Formula & Space group & System & measured & Method & Remark & Result \\
\hline
LaCuSi & P6_3/mmc, #194 & (10-12) surface plane & - & learned potential, on a structure that it relaxed and DFT didn't & - & E_ads(O) from an ML potential on its own relaxed geometry without DFT relaxation -2.12 eV \\
Pt3S4 & R-3m, #166 & - & - & vdW-DF-cx & - & atomic volume 17.4 A^3/atom \\
Mn3Co4Ga & I4/mmm, #139 & - & - & DFT-r2SCAN & 31% if the elements aren't told apart & surface area fraction of the dominant form on the equilibrium crystal shape 20 % \\
Zn3Al2Te6 & P1 & neutral Al vacancy & - & r2SCAN+rVV10 & - & net moment change per monovacancy (ΔM_vac) 0.00 μ_B \\
Sc12MgCo5 & Immm & - & - & DFT-r2SCAN & the magnetic order is undecided & site magnetic moment (max.) 1.33 μ_B; magnetisation μ_0M 0.00 T; absolute spin polarisation at the Fermi level 0.00 %; min(E_non-FM) − E_FM -2 meV per magnetic atom \\
KAg7Rh8S16 & Cm, #8 & - & - & DFT-r2SCAN & - & bulk modulus K 86 GPa \\
CuSi & Immm, #71 & - & - & DFT-r2SCAN & - & atomic volume 13.8 A^3/atom \\
AlN & Fm-3m, #225 & Fe_Al & - & r2SCAN, against HSE06's band edges & - & E_C − E_D 4.70 eV; acceptor CTL w.r.t. VBM 2.37 eV; deepest defect level measured from the nearest band edge 2.37 eV \\
BaGa2Se4 & Cccm, #66 & V_Ga^× & - & r2SCAN+rVV10 & - & net moment change per monovacancy (ΔM_vac) 1 μ_B \\
KAg23S8F8 & P1, #1 & - & - & DFT-r2SCAN & - & theoretical density 6.67 g/cm^3; cohesive energy (E_coh) 3.08 eV/atom \\
Zr5Pb3 & P6_3/mcm, #193 & (10-10) surface plane & - & r2SCAN+rVV10 & - & surface energy 1.59 J m-2 \\
TbMn6Ge6 & P6/mmm, #191 & - & - & DFT-r2SCAN & - & shear modulus μ 96 GPa; elastic modulus (E) 233 GPa \\
Zn2SiTe4 & I-42m & (101) surface & - & r2SCAN+rVV10 & - & electron affinity (semilocal DFT) 3.95 eV; ionisation potential from a semi-local functional 5.49 eV \\
RuW23N48 & C222, #21 & - & - & DFT-r2SCAN & - & formation energy per atom -0.24 eV/atom \\
Sc4AsS2 & Cmcm, #63 & - & - & r2SCAN+rVV10 & - & shear modulus μ 51 GPa; elastic modulus (E) 131 GPa \\
TmZr5 & P-62m, #189 & - & - & DFT-r2SCAN & - & atomic volume 24.3 A^3/atom \\
arupite (Ni3(PO4)2·8H2O) & - & - & density 2.85 g/cm³ & r2SCAN+U+rVV10 & - & theoretical density 2.99 g/cm^3; E_compound − E_competing phases -11 meV/atom \\
Al7Ti8SbN16 & P-1, #2 & (01-3) surface plane & - & DFT-r2SCAN & - & surface energy 1.14 J m-2 \\
KLiS & P6_3/mmc, #194 & (10-10) surface plane & - & DFT-r2SCAN & - & surface energy 0.58 J m-2 \\
Sc2Se2S & C2/m, #12 & temperature: 300 & - & PET-OMAD, anharmonic (SCPH), on a structure that the potential relaxed and DFT didn't & - & lowest static phonon frequency in the supercell at room temperature (SCPH, machine-learned potential) 46 cm⁻¹; SCPH static frequency of the lowest cell-doubling phonon at room temperature with an MLIP 51 cm⁻¹; static frequency of the lowest-lying zone-centre optic mode, provided it is polar, at room temperature by SCPH with a machine-learning interatomic potential 95 cm⁻¹; lattice anharmonicity σ for thermal plus zero-point displacements at room temperature by SCPH with a machine-learning force field 0.26; vibrational contribution to the free energy at room temperature by SCPH with a machine-learned force field (MLFF) -14.4 meV/atom; SCPH stabilisation temperature with a machine-learned force field 0.0 K \\
Sc4GeN3 & P6_3/mmc, #194 & V_N^× & - & DFT-r2SCAN & - & net moment change per monovacancy (ΔM_vac) 0.00 μ_B \\
FeAs2O6 & P-31m, #162 & - & - & r2SCAN+U & - & shear modulus μ 76 GPa; elastic modulus (E) 196 GPa \\
Zn2TiO4 & P4322 & interstitial O & - & the study of a defect (r2SCAN, against HSE06's band edges) & - & E_form (mid-gap Fermi level, growth conditions favoring the defect) 2.84 eV; formation energy of the interstitial with the Fermi level at midgap, referenced to the pure element 1.74 eV \\
BaMg17Zn18Se18S18 & P3m1 & - & - & r2SCANh & - & net spin moment 0.00 Bohr magnetons per atom \\